DFT results

[r²SCAN] MgCd₅SSe₅ (R3): hole conductivity effective mass (directional harmonic mean) = 0.348 m0